Simulation summary

Q: What does GGA-PBEsol give for Rh2Ni2Cu3 (C2/m)?
A: The volume is 11.9 Å³/atom.

Task: estimate the SevenNet-0 (machine-learned potential) result for GdNi3PdIn (R3m).
Answer: volume 15.7 Å³/atom